Calculated properties

[r2SCAN+rVV10] NaLiBe2N2 in P-1, triclinic: density = 2.19 g/cm³, energy above competing phases = 14 meV/atom, cohesive energy = 4.24 eV/atom